Computed values

| compound | symmetry | case | method | remark | result |
|---|---|---|---|---|---|
| ordered InP0.5Sb0.5 | R3m, rhombohedral | Te atom occupying a Sb lattice site (Te_Sb), 1 out of 7 | DFT (PBE) | - | density of electronic states g(E) within roughly 0.4 eV on either side of the Fermi level 0.118 states/eV per atom |
| B6AlInP4As4 | P1, triclinic | - | PBEsol+D3(BJ) | doubtful: the average over energy may be far from the value at the Fermi level itself, and can even change the other way | density of electronic states g(E) within roughly 0.4 eV on either side of the Fermi level 0.104 states/eV per atom |
| TiCuAl4 | I4/mmm, tetragonal | Ge atom occupying an Al lattice site (Ge_Al), x_Ge = 25% | DFT (PBE) | doubtful | density of electronic states g(E) within roughly 0.4 eV on either side of the Fermi level 0.423 states/eV per atom |
| Au2Cu2InSn3 | P3m1, trigonal | - | DFT-LDA | - | density of electronic states g(E) within roughly 0.4 eV on either side of the Fermi level 0.315 states/eV per atom |
| SbAs | R3m, rhombohedral | neutral Sb vacancy (V_Sb), 32-atom host supercell | DFT (r2SCAN) | - | density of electronic states g(E) within roughly 0.4 eV on either side of the Fermi level 0.268 states/eV per atom |
| Hf6Al2CN | C2/m, monoclinic | neutral antisite Al on the Hf sublattice (Al_Hf) (next to 1 C and 1 N), 30-atom host supercell | DFT (r2SCAN) | - | density of electronic states g(E) within roughly 0.4 eV on either side of the Fermi level 0.489 states/eV per atom |
| Hf2CN | C2/m, monoclinic | - | DFT (PBE) | - | density of electronic states g(E) within roughly 0.4 eV on either side of the Fermi level 0.207 states/eV per atom |
| ordered Al0.25Ga0.75As | Pm-3m, cubic | neutral antisite As on the Al sublattice (As_Al), 32-atom host supercell | DFT (PBE) | - | density of electronic states g(E) within roughly 0.4 eV on either side of the Fermi level 0.489 states/eV per atom |
| ordered Sn0.4Ge0.6 | Cm, monoclinic | - | DFT-LDA | - | density of electronic states g(E) within roughly 0.4 eV on either side of the Fermi level 0.104 states/eV per atom; isotropic shear modulus μ (Hill approximation) 38.03 GPa; E_Hill 93.53 GPa; polycrystalline Poisson's ratio ν (Hill average) 0.230; calculated Vickers hardness (empirical relation) 5.743 GPa |
| TaP | P-6m2, hexagonal | -1.2% biaxial strain in the (0001) plane | WC | - | density of electronic states g(E) within roughly 0.4 eV on either side of the Fermi level 0.176 states/eV per atom |
| ordered Hf0.75Ti0.25N | Cm, monoclinic | - | optB88-vdW | - | density of electronic states g(E) within roughly 0.4 eV on either side of the Fermi level 0.295 states/eV per atom |
| TaW2MoS8 | Pmm2, orthorhombic | Nb atom occupying a W lattice site (Nb_W) (site 1 of 2), x_Nb = 25% | PBE+D3(BJ) | - | density of electronic states g(E) within roughly 0.4 eV on either side of the Fermi level 0.335 states/eV per atom |
| Cr3Si-type Mo3Si | - | neutral antisite Si on the Mo sublattice (Si_Mo), 32-atom host supercell | DFT (PBEsol) | - | density of electronic states g(E) within roughly 0.4 eV on either side of the Fermi level 0.500 states/eV per atom |
| Pt3Au | Pm-3m, cubic | - | DFT (PBEsol) | - | density of electronic states g(E) within roughly 0.4 eV on either side of the Fermi level 1.052 states/eV per atom; mixing enthalpy (reference states: Pt and Au, both in space group Fm-3m) 60.94 meV atom⁻¹ |
| Ti4Nb3Al9 | P4/mmm, tetragonal | neutral antisite Ti on the Nb sublattice (Ti_Nb) (site 1 of 2), 32-atom host supercell | LAK | - | density of electronic states g(E) within roughly 0.4 eV on either side of the Fermi level 0.545 states/eV per atom |
| BaNb3O6 | R3m, rhombohedral | - | vdW-DF-cx | - | density of electronic states g(E) within roughly 0.4 eV on either side of the Fermi level 0.398 states/eV per atom |
| In4Sn3Pb | I-42m, tetragonal | - | DFT-LDA | - | density of electronic states g(E) within roughly 0.4 eV on either side of the Fermi level 0.548 states/eV per atom |
| NbSe2 | P63/mmc | neutral H interstitial, 24-atom cell | PBE+D3(BJ) | doubtful | density of electronic states g(E) within roughly 0.4 eV on either side of the Fermi level 0.573 states/eV per atom |
| RuIrPtNiAl4 | Pmmm | - | DFT (r2SCAN) | - | density of electronic states g(E) within roughly 0.4 eV on either side of the Fermi level 0.299 states/eV per atom; isotropic shear modulus μ (Hill approximation) 100.5 GPa; E_Hill 260.8 GPa; mixing enthalpy with respect to Pmmm RuPt2NiAl4 and Pmmm RuIr2NiAl4 2.953 meV atom⁻¹; polycrystalline Poisson's ratio ν (Hill average) 0.298; isotropic aggregate VP 5.805 km/s |
| khatyrkite (Al2Cu) | - | Au atom occupying a Cu lattice site (Au_Cu), 1 out of 8 | DFT (PBE) | - | density of electronic states g(E) within roughly 0.4 eV on either side of the Fermi level 0.341 states/eV per atom |
| MoRu2Al | Fm-3m, cubic | Re atom occupying a Mo lattice site (Re_Mo), 1 out of 8 | DFT (PBEsol) | doubtful | density of electronic states g(E) within roughly 0.4 eV on either side of the Fermi level 0.807 states/eV per atom |
| SrZn13 | Fm-3c, cubic | Mg atom occupying a Zn lattice site (Mg_Zn) (12-fold site), 1 out of 26 | DFT (PBE) | - | density of electronic states g(E) within roughly 0.4 eV on either side of the Fermi level 0.162 states/eV per atom |
| rock-salt GaP | Fm-3m | - | RPBE | doubtful | density of electronic states g(E) within roughly 0.4 eV on either side of the Fermi level 0.482 states/eV per atom |
| pyrite-type PtBi2 | - | - | DFT (PBE) | - | density of electronic states g(E) within roughly 0.4 eV on either side of the Fermi level 0.404 states/eV per atom |
| La3Si3Sb | P-6m2, hexagonal | - | DFT-LDA | - | density of electronic states g(E) within roughly 0.4 eV on either side of the Fermi level 0.517 states/eV per atom |
| ordered Cd0.6Zn0.4O | R-3m, rhombohedral | - | vdW-DF-cx | - | density of electronic states g(E) within roughly 0.4 eV on either side of the Fermi level 0.024 states/eV per atom |
| Fe2CoNiB4 | Pm | Al substituting for B (next to 2 B, 2 Co, 3 Fe and 2 Ni), 25% Al | DFT-LDA | - | density of electronic states g(E) within roughly 0.4 eV on either side of the Fermi level 0.674 states/eV per atom; near-EF spin polarization -5.57 %; net μ_spin per cell 0.595 μB; largest local magnetic moment (spin contribution) 0.609 μB |
| Lu2FeAl3 | R-3m | neutral Al vacancy, 24-atom cell | DFT (PBE) | - | density of electronic states g(E) within roughly 0.4 eV on either side of the Fermi level 0.819 states/eV per atom; near-EF spin polarization -20.83 %; net μ_spin per cell 7.273 μB; largest local magnetic moment (spin contribution) 2.059 μB |
| RuNbO4 | Cmmm, orthorhombic | - | optB88-vdW | - | density of electronic states g(E) within roughly 0.4 eV on either side of the Fermi level 0.624 states/eV per atom; largest local magnetic moment (spin contribution) 0.002 μB |
| C49 ZrSi2 | - | - | DFT-LDA | - | density of electronic states g(E) within roughly 0.4 eV on either side of the Fermi level 0.250 states/eV per atom |
| InVC2 | P3m1 | - | LAK | - | density of electronic states g(E) within roughly 0.4 eV on either side of the Fermi level 0.326 states/eV per atom |
| half-Heusler MnCoTe | - | - | DFT (PBEsol) | - | density of electronic states g(E) within roughly 0.4 eV on either side of the Fermi level 0.422 states/eV per atom; near-EF spin polarization 95.28 %; largest local magnetic moment (spin contribution) 3.433 μB |